Computed values

According to optB88-vdW//r2SCAN+rVV10, the reaction Mo(PhEt)2 → C16H19Mo* + H* (by C-H scission; Mo(PhEt)2 = bis(ethylbenzene)molybdenum) at a full inhibitor layer of butanethiol (bound by BuSH → C4H9S* + ½ H2; 6.1 per nm²) on bare tungsten(110) (1.48 nm² supercell) (remark: not checked against measurements; a structure isn't fully relaxed; from a constrained structure, not a true saddle; the inhibitors move aside, over an unknown barrier) has a saddle-point energy relative to the isolated reactants of 5.98 eV, a barrier height measured from the adsorbed state of 6.75 eV and a ΔETS = ETS(with inhibitor) − ETS(without inhibitor), best site on each surface of 8.87 eV.
According to transition-state theory on optB88-vdW//r2SCAN+rVV10, the reaction SiH2(NEt2)2 → SiH(NEt2)2* + H* (SiH2(NEt2)2 = bis(diethylamino)silane) at a full inhibitor layer of butanethiol (bound by BuSH → C4H9S* + ½ H2; 6.1 per nm²) on bare copper(111) (in-plane cell area 1.48 nm², pressure of the gas 10 Pa) (remark: not checked against measurements; a surface atom is drawn up, over an unknown barrier; from a constrained structure, not a true saddle; its electronic state is in doubt; the final products' energy is unknown; with estimated vibrations) has a log10 of the net rate per site in s⁻¹ at 150 °C, ignoring competing reactions of -35.4, a log10 of the net rate per site in s⁻¹ at 250 °C, ignoring competing reactions of -29.1 and a log10 of the net rate per site in s⁻¹ at 350 °C, ignoring competing reactions of -24.9.
According to r2SCAN+rVV10, Mo(CO)6 adsorbed on a full inhibitor layer of ethanethiol (bound by EtSH → C2H5S* + ½ H2; 5.0 per nm²) on bare (100) face of TiN (1.78 nm² supercell) (remark: not checked against measurements; its electronic state is in doubt) has a non-dissociative adsorption energy (negative if bound) of -0.41 eV.
According to optB88-vdW//r2SCAN+rVV10, the reaction O-H* + HfCl4 → O-HfCl3* + HCl at a full inhibitor layer of aniline (bound by aniline + NH2* → C6H6N* + NH3; 3.8 per nm²), less one molecule per cell, on aminated monoclinic HfO2(001), with 3.8 bridging NH2 and 3.8 bridging OH per nm² (1.06 nm² cell) (remark: not checked against measurements; from a constrained structure, not a true saddle; the products lie above the transition state; the slab has a lower form) has a saddle-point energy relative to the isolated reactants of -0.90 eV and a ΔETS = ETS(with inhibitor) − ETS(without inhibitor), best site on each surface of 0.14 eV.
According to transition-state theory on r2SCAN+rVV10, MoF6 adsorbed on a full inhibitor layer of (dimethylamino)trimethylsilane (bound by SiMe3(NMe2) → SiC5H14N* + ½ H2; 2.0 per nm²) on bare Mo(110) (1.54 nm² cell, gas at 10 Pa) (remark: not checked against measurements; with estimated vibrations) has a log₁₀ of the equilibrium fractional surface coverage of the undissociated molecule at 400 °C, reactions excluded of 0.0.
According to optB88-vdW//r2SCAN+rVV10, the reaction C4H12NOSi* + H2 → C4H13NOSi + H* at a full inhibitor layer of bis(dimethylamino)dimethylsilane (bound by SiMe2(NMe2)2 + H* → SiC4H12N* + C2H7N; 2.8 per nm²) on wurtzite CoO(0001) with 5.7 bridging OH per nm² (a model of cobalt's native oxide) (1.40 nm² cell) (remark: r2SCAN+rVV10 missed its lab check on layers' densities and losses; this method nearly closes the oxide's gap) has a barrier height measured from the adsorbed state of 0.70 eV, a saddle-point energy relative to the isolated reactants of 0.62 eV, a ΔEr for forming the adsorbed products from the non-interacting reactants of 0.52 eV, an E(separated products) − E(separated reactants) of 1.39 eV and a desorption energy of the gaseous by-product of 0.87 eV.
According to transition-state theory on HSE06-D3(BJ)//r2SCAN+rVV10, the reaction MoOCl4 → MoOCl3* + Cl* (opening one of the surface's Si-O bonds) on chlorine-functionalized SiO2(101) in the α-cristobalite phase with 4.9 Cl per nm² (in-plane cell area 1.63 nm², pressure of the gas 10 Pa) (remark: r2SCAN+rVV10 missed its lab check on sticking probabilities; a lower path may exist; the product can fall back, so it assumes a further step that takes 1 s; with estimated vibrations) has a log10 of the net rate per site in s⁻¹ at 150 °C, ignoring competing reactions of -37.4, a log10 of the net rate per site in s⁻¹ at 250 °C, ignoring competing reactions of -30.6, a log10 of the net rate per site in s⁻¹ at 350 °C, ignoring competing reactions of -25.9 and a log10 of the net rate per site in s⁻¹ at 450 °C, ignoring competing reactions of -23.4.
At the optB88-vdW//r2SCAN+rVV10 level, bis(ethylcyclopentadienyl)ruthenium adsorbed on a full inhibitor layer of phenol (bound by phenol → C6H5O* + ½ H2; 2.5 per nm²) on bare ruthenium(0001) (1.57 nm² supercell) (remark: not checked against measurements) shows a non-dissociative adsorption energy (negative if bound) of -1.11 eV.
At the r2SCAN+rVV10 level, the reaction C4H7O2* + H2 → nPrCOOH + H* at a full inhibitor layer of butanoic acid (bound by nPrCOOH + OH* → C4H7O2* + H2O; 4.5 per nm²) on amorphous Al2O3 film surface with an areal OH density of 7.2/nm² (1.11 nm² supercell) (remark: one patch of a glass that a learned potential made; the reference surface relaxed to a lower form; the slab has a lower form) shows a q_Bader of the reacting Al atom at the transition state of 2.59 e and a q_Bader of the reacting O atom at the transition state of -1.25 e.
According to HSE06-D3(BJ)//r2SCAN+rVV10, the reaction Ru(acac)2* + H2 → RuH(acac)* + Hacac on amorphous Si3N4 with 4.3 NH2 and 4.3 NH per nm², carrying the product of N-H* + Ru(acac)3 → N-Ru(acac)2* + Hacac (2.33 nm² supercell) (remark: not checked against measurements; its edge-sharing tetrahedra may be unusually reactive; one patch of a glass that a learned potential made; the slab has a lower form) has a ΔEr for forming the adsorbed products from the non-interacting reactants of 0.59 eV, an E(separated products) − E(separated reactants) of 1.50 eV and a desorption energy of the gaseous by-product of 0.91 eV.
At the transition-state theory on r2SCAN+rVV10 level, the reaction Si-H* + Ru(EtCp)2 → Si-Ru(EtCp)* + EtCpH (Ru(EtCp)2 = bis(ethylcyclopentadienyl)ruthenium) at a full inhibitor layer of butanethiol (bound by BuSH + NH2* → C4H9S* + NH3; 3.4 per nm²) on NH2/H-terminated Si(100)-(2×1) (one of each per dimer, all NH2 on the same side of the dimer row) (in-plane cell area 1.18 nm², pressure of the gas 10 Pa) (remark: not checked against measurements; with estimated vibrations) shows an Arrhenius activation energy of the reaction from the adsorbed state at 250 °C of 2.53 eV, a log10 of the frequency factor for reaction of the adsorbed molecule in s⁻¹ at 250 °C of 11.1, a decadic logarithm of the rate coefficient in s⁻¹ for reaction out of the adsorbed state at 250 °C of -13.3, a log10(k_rev/s⁻¹) at 250 °C of 11.2 and a decadic logarithm of the reaction probability per incident molecule at 250 °C of -26.0.